Calculated properties

amorphous In-Ga oxide (In:Ga = 1:5), O atom (bonded to 1 In and 2 Ga; 3.52 Å from the defect) at interstitial H (charge +1; as a hydroxyl; nearest metals In at 2.4 Å, Ga at 2.5 Å, In at 2.6 Å, Ga at 3.0 Å and Ga at 3.4 Å); DFT-r2SCAN (remark: not checked against measurements; a learned potential made the glass; without the cell's charged background, about 0.2 eV higher per unit of positive charge; with the core hole its sign may differ); O 1s binding energy shift in the initial-state approximation, relative to the O mean in the pristine film: 0.24 eV; O 1s BE shift (initial state only, same atom, defective minus pristine): 0.27 eV
H2_i molecule in a-In-Ga-Zn-O at an In:Ga:Zn atomic ratio of 2:3:1, n-type limit with EF at the CBM, vs. H2 gas; HSE06 (relaxed in HSE06) (remark: a learned potential made the glass; not checked against measurements); site-to-site standard deviation of the formation energy E_f of undissociated H2 beside voids (charge 0): 0.15 eV
body-centered cubic molybdenum, gold-vacancy complex (AuMo–VMo), in the lowest-energy configuration along its migration path; DFT-PBEsol (remark: this method missed its lab check); lowest eigenvalue of the elastic dipole tensor (positive for lattice expansion): -11.9 eV; median of the three elastic dipole tensor eigenvalues (positive when the crystal tends to expand): -7.7 eV; elastic dipole tensor, max. principal value (> 0 for expansion): -7.7 eV
sapphire (aluminum oxide), ruthenium substitutional on aluminum (RuAl), spin magnetic moments of 2 and 1 μB in charge states -3 and -4, respectively, metastable in charge state -3; DD-r²SCAN (remark: one charge is never the lowest (negative U); an unsure charge correction; one vibration describes it poorly; such barriers missed their lab check, and real ones can be far lower); classical electron-capture energy barrier from the crossing of the configuration-coordinate curves, initial charge -3: 1.31 eV
hydroxylated m-ZrO2(-111) surface (4.5 bridging OH/nm²), full inhibitor layer of trimethoxy(propyl)silane (bound by Si(nPr)(OMe)3 + H* → SiC5H13O2* + CH4O), inhibitor coverage 2.3 nm⁻² (molecules), 1.33 nm² cell; r²SCAN+rVV10 (remark: this method missed its lab check on layers' densities and losses; sensitive to the site); mean energy of reaction per molecule: -1.77 eV; reaction energy of putting back the most weakly held molecule: -1.85 eV
Al,Ce-codoped m-ZrO2 (P21/c), 6.25% Al and 3.12% Ce per cation site, compensating V_O on 1.56% of O sites, relaxed lattice parameters and positions (zero stress), one Zr29Al2CeO63 SQS, no configurational averaging; DFT (LDA) (remark: not checked against measurements); shortest cell edge in the pseudocubic setting: 5.085 Å; middle pseudocubic lattice parameter: 5.152 Å; longest cell edge in the pseudocubic setting: 5.230 Å
SiMe2Cl2 adsorbed on bare C54-TiSi2(001), coverage 0.64 per nm², intact; r²SCAN+rVV10 (remark: not checked against measurements; the thin slab distorts; the surface is metastable, as it has a lower form; at best metastable, as a reacted form is lower in r2SCAN+rVV10); adsorption energy E_ads (negative = exothermic): -0.90 eV
orthorhombic disilicon dinitride oxide (space group Cmc21), cobalt substitutional on silicon (CoSi), energetically preferred configuration in each charge state; DFT-HSE06 (remark: the supercell may bias an open shell's anisotropy; not checked against measurements); change in defect formation energy at -1.5% volumetric strain under hydrostatic deformation, charge state 0: 83 meV; change in defect formation energy at +1.5% volumetric strain under hydrostatic deformation, charge state 0: -95 meV; formation enthalpy change of the defect in charge state 0 with -2% equibiaxial strain in the (001) plane: 153 meV; formation enthalpy change of the defect in charge state 0 with +2% equibiaxial strain in the (001) plane: -262 meV; change in defect formation energy at -1% strain under uniaxial stress along [100], charge state 0: 47 meV; change in defect formation energy at +1% strain under uniaxial stress along [100], charge state 0: -55 meV